DFT results

elementary step CH$_{2}$CHCHCH$_{2}$* + O* → CH$_{2}$CHCHCH* + OH* on Ru(0001); optB88-vdW//rev-vdW-DF2 (remark: the same calculation in rev-vdW-DF2 missed its lab check); activation energy relative to the separately adsorbed reactants: 1.49 eV
reaction Ir(CH2CHCHCH2)Cp(g) + N2H4(g) → Ir(s) + 9/2 C2H2(g) + 3 H2(g) + N2(g); RPBE//rev-vdW-DF2 (remark: this method missed its lab check, putting depositions too far uphill); ΔE$_{elec}$ of reaction: 7.79 eV; Gibbs reaction energy at 200 °C, all gases at 1 bar each: 2.07 eV; Gibbs reaction energy at 300 °C, all gases at 1 bar each: 1.10 eV; Gibbs reaction energy at 400 °C, all gases at 1 bar each: 0.11 eV
interstitial hydrogen in amorphous indium gallium oxide (In:Ga = 1:5); DD-PBE0 (remark: a learned potential made the glass; not checked against measurements); σ[ε(+1/-1)] over sites (q = -1: hydride only): 0.20 eV
InGaZnO$_{4}$ in a low-density amorphous state at 4.75 g/cm³, In atom (neighbours O at 2.03, 2.10, 2.15 and 2.23 Å; H at 1.83 Å; nearest metal Ga at 2.96 Å; 1.83 Å from the defect) at an O vacancy holding one H (charge +1; as H on metal; the missing O was bonded to 3 In; nearest metals In at 1.9 Å, In at 2.1 Å, In at 2.1 Å, Zn at 3.2 Å and Zn at 3.4 Å); LAK on r2SCAN geometries (remark: such values missed their lab check, which had only other elements; a learned potential made the glass); C_Q(¹¹⁵In): 210 MHz; asymmetry η$_{Q}$ of the quadrupole coupling tensor: 0.79
bare NiSi(010), in the setting Pnma, whose b is the shortest axis, reaction SiMe3(NMe2) → SiMe3* + NMe2* (SiMe3(NMe2) = (dimethylamino)trimethylsilane), 1.13 nm² cell, gas at 10 Pa; transition-state theory on optB88-vdW//r2SCAN+rVV10 (remark: r2SCAN+rVV10 missed its lab check on sticking probabilities; the product can fall back, so it assumes a further step that takes 1 s; the slab has a lower form); log10 of the net turnover frequency in s⁻¹ at 150 °C, neglecting competing reactions: -2.0; log10 of the net turnover frequency in s⁻¹ at 250 °C, neglecting competing reactions: -4.3; log10 of the net turnover frequency in s⁻¹ at 350 °C, neglecting competing reactions: -6.0; log10 of the net turnover frequency in s⁻¹ at 450 °C, neglecting competing reactions: -7.3
GeH$_{4}$ on the (0001) face of low-quartz SiO$_{2}$ bearing 9.7 geminal silanol groups per nm², undissociated, 0.70 molecules/nm²; r2SCAN+rVV10; shortest adsorbate-surface Ge(ads)···O(surf) contact (non-bonded): 3.49 Å; maximum adsorption-induced Ge–H bond length change: 0.003 Å
clean TiN (100) facet, p-toluidine adsorbed, simulation cell cross-section 1.16 nm²; r2SCAN+rVV10 (remark: not checked against measurements); energy change on adsorption of the intact molecule (negative if bound): -1.52 eV
pair of neighboring S vacancies in the same atomic plane of a freestanding GaS monolayer; r2SCAN+rVV10 (remark: such values missed their lab check); (0/-1) acceptor level above the valence band: 1.67 eV; (0/-1) acceptor level below the conduction band: 1.13 eV; Fermi-level position of the 0/-1 charge-state transition, with the vacuum level as zero: -4.82 eV; (-1/-2) double acceptor level above the valence band: 2.72 eV; (-1/-2) double acceptor level below the conduction band: 0.09 eV; Fermi-level position of the -1/-2 charge-state transition, with the vacuum level as zero: -3.77 eV
β-Si$_{3}$N$_{4}$(0001) with 6.0 OH/nm² and 6.0 NH/nm², reaction Ru(chd)(CO)3 → Ru(chd)(CO)2* + CO (Ru(chd)(CO)3 = tricarbonyl(1,3-cyclohexadiene)ruthenium), surface cell area 1.50 nm², p = 10 Pa; transition-state theory on rev-vdW-DF2//r2SCAN+rVV10 (remark: this method missed its lab check on sticking probabilities; the slab has a lower form); Arrhenius activation energy at 250 °C, relative to the adsorbed state: 1.52 eV; log k (base 10, k in s⁻¹) for the surface reaction from the adsorbed state at 250 °C: -1.4; log10(k$_{rev}$/s⁻¹) at 250 °C: 10.9; log10 of the reactive uptake coefficient at 250 °C: -15.3
rock-salt magnesium monoxide, migration of the N interstitial, path: the lowest for long-range travel, charge -1; HSE06 (remark: a rival form or path lies close; not checked against measurements); pressure derivative of the migration barrier, dE_m/dP: 1.4 Å^3; minimum ∂E$_{m}$/∂ε$_{biax}$ over orientations, (001) plane, tensile strain positive: -161 meV/%; rate of change of the diffusion barrier with equibiaxial tensile strain in the (001) plane, highest value over orientations: 51 meV/%; (∂E$_{m}$/∂ε)_min over orientations, uniaxial stress along [110], tension positive: -125 meV/%; (∂E$_{m}$/∂ε)_max over orientations, uniaxial stress along [110], tension positive: 24 meV/%
one Al atom on free-standing single-layer h-BN from which one hexagonal ring of six atoms is removed; r2SCAN+rVV10 (remark: this method missed its lab check); binding energy at the global-minimum site with respect to the free atom, positive if bound: 5.59 eV; ΔE at the most stable site vs. bulk Al: -1.85 eV; energy at the global minimum site vs. adatom on the pristine sheet: -5.29 eV
the gas-phase dissociative ionization e⁻ + YCl2(SMe) → YCl2⁺ + SMe + 2 e⁻; ωB97M-V//ωB97X-D3(BJ) (remark: not checked against measurements); thermodynamic energy threshold E$_{thr}$ at 0 K: 10.33 eV
diamond cubic elemental silicon (Fd-3m, no. 227), Co at an interstitial site, charge +1, spin 1, about Td symmetry, nucleus: Si with 4 Si at 2.35 to 2.36 Å, 4.73 Å from the atom with the most spin, mean of 4 alike; HSE06 (remark: the isotropic part lacks core polarization); ²⁹Si HFC A$_{xx}$ (principal value of smallest magnitude): 0.16 MHz; median-magnitude eigenvalue of A(²⁹Si): 0.62 MHz; ²⁹Si A-tensor eigenvalue of greatest magnitude: 0.62 MHz
L12 ZrIr3 (Pm-3m); PBEsol (remark: not checked against measurements); electron-phonon coupling strength λ: 0.397; transport electron-phonon coupling constant λ$_{tr}$: 0.411; ω$_{ln}$ (log-averaged phonon frequency): 15.6 meV
capture of a free electron by vapor-phase CH$_{2}$SiH$_{3}$ with dissociation to SiH$_{3}$⁻ + CH$_{2}$, parent molecule: silylmethyl radical; ωB97M-V//ωB97X-D3(BJ) (remark: not checked against measurements); thermodynamic energy threshold E$_{thr}$ at 0 K: 2.77 eV
adsorbed Mn monomer on clean θ-TaN(0001) (Ta-terminated); transition-state theory on r2SCAN+rVV10 with rev-vdW-DF2's prefactor (remark: this method missed its lab check on barriers; the program warned about an electronic state; the slab's magnetism may be an artefact; only a scale, as the barrier is under 3 kT); hopping rate per path in the easiest direction at 250 °C: 3.8e+10 s⁻¹; hopping rate per path in the easiest direction at 400 °C: 7.1e+10 s⁻¹
monoclinic HfO2 (P21/c), interstitial B, charge 0, spin 1/2, about C1 symmetry, nucleus: O with 1 B at 1.50 Å and 3 Hf at 2.11 to 2.35 Å, 1.5 Å from the atom with the most spin; r2SCAN on HSE06 geometries (remark: this charge is never the stable one; the sign means little, as η is near 1); ¹⁷O quadrupolar coupling constant C$_{Q}$: -3.55 MHz
amorphous indium gallium zinc oxide with an atomic ratio of In:Ga:Zn = 3:2:1, O atom (bonded to 3 In; to 4 In without the defect; 2.36 Å from the defect) at an O vacancy holding two H (charge +2; as one H on metal and a hydroxyl; the missing O was bonded to 2 In and 1 Zn; nearest metals In at 1.9 Å, Zn at 2.3 Å, In at 2.6 Å, Ga at 2.9 Å and Ga at 3.3 Å); LAK on r2SCAN geometries (remark: such values missed their lab check; a learned potential made the glass); nuclear quadrupole coupling constant C_Q of ¹⁷O: 4.04 MHz
CNH adsorbed on Si-terminated NbSi2(10-12); rev-vdW-DF2; net Bader charge of the adsorbate: -2.15 e; ΔΦ (after minus before adsorption) at one adsorbate per 1.53 nm²: -0.21 eV; ω$_{max}$ of the adsorbate (harmonic): 3332 1/cm
fluorite calcium difluoride, H at an interstitial site adjacent to H at an interstitial site, charge state 0; r2SCAN (remark: such values missed their lab check, which had only other elements); F 1s BE(defective) − BE(pristine), initial state only, 6-atom mean for the lower-valued of 2 kinds of site at 2.4 Å from the defect centre: -0.02 eV; average initial-state F 1s core-level shift (CLS, binding-energy scale) from pristine bulk for 2 atoms in the shell 2.4 Å from the defect center, higher in value of the shell's 2 environments: 0.07 eV; initial-state Ca 2p BE shift vs. the perfect crystal (avg. of 6 atoms, 2.7 Å from defect center): 0.13 eV
amorphous In-Ga-Zn oxide (In:Ga:Zn = 2:1:1), Zn atom (bonded to 5 O; 3.73 Å from the defect) at an O vacancy holding one H (charge +1; as H on metal; the missing O was bonded to 2 Ga and 1 Zn; nearest metals Ga at 1.9 Å, Zn at 1.9 Å, Ga at 2.4 Å, Ga at 2.4 Å and Ga at 3.4 Å); r2SCAN (remark: such values missed their lab check; a learned potential made the glass); C_Q (e²qQ/h) of ⁶⁷Zn: -20.1 MHz; asymmetry η$_{Q}$ of the quadrupole coupling tensor: 0.64
gas-phase ion-pair formation e⁻ + SiMe(OSiH3) → SiMe⁺ + SiH3O⁻ + e⁻; r2SCAN-D4//ωB97X-D3(BJ) (remark: not checked against measurements); thermodynamic energy threshold E$_{thr}$ at 0 K: 9.23 eV
the aqueous conversion of [PbCl(OH)(H2O)2] (seesaw, singlet) to [PbCl(OH)] (bent, singlet), balanced by liquid water; PBE0-D3(BJ)/SMD//B3LYP-D4 with no outer waters (remark: not checked against measurements); ΔG° at 25 °C: -2.9 kJ mol⁻¹
gas-phase dissociative electron attachment e⁻ + ZnMe(CH2tBu) → ZnMe⁻ + CH2tBu; ωB97M-V//ωB97X-D3(BJ) (remark: not checked against measurements); thermodynamic energy threshold E$_{thr}$ at 0 K: 2.23 eV